Computed values

Q: What does PBEsol give for ScIn2AlO6 in R3?
A: The direction-averaged optical dielectric constant is 4.554, the long-wavelength refractive index n_∞ averaged over polarisation directions is 2.134 and the birefringence (n_e − n_o) is -0.072.